Calculated properties

RPBE//rev-vdW-DF2 gives CH₃C(O)CHC(CH₂)O(ads) → CH₃CCHC(CH₂)O(ads) + O(ads) on Al-terminated NiAl(100) a transition-state energy relative to the adsorbed reactant of 0.44 eV.
CCSD(T)//ωB97X-D3(BJ) gives the gas-phase ligand exchange InF3 + SiH(CH3)3 → InHF2 + SiF(CH3)3 (remark: not checked against measurements; its basis overbinds saddles with such heavy atoms, so the barrier is probably too low) an enthalpy of activation at 298 K (singlet pathway, from separated reactants) of -28.4 kJ mol⁻¹.
PBEsol ΔSCF on r²SCAN geometries gives a nearest-neighbor Sn_Ga–V_As pair in zinc-blende gallium arsenide (charge +2, atom: Sn with 3 As at 2.69 to 2.70 Å, part of the defect) (remark: such values missed their lab check, which had only other elements; one k-point can split like atoms by about 0.3 eV) a Sn 3d XPS chemical shift vs. Sn on the Ga site (q = +1) of -0.32 eV.
PBEsol with a finer k-mesh on r²SCAN+rVV10 geometries predicts that a zero-bias MIM junction of FE ZrO₂(001) (Pca2_1) with Ir(111) on both sides (monodomain ferroelectric 8 cation layers thick, fcc Ir strained to be commensurate with it, sharp interfaces, zero of polarization at cubic fluorite) (remark: the same calculation in r2SCAN+rVV10 missed its lab check; the electrode is strained by up to 6.2%; includes any change in the interface's bonding) has a ΔΦ_B for electrons (P away from electrode − P toward electrode) of 0.00 eV.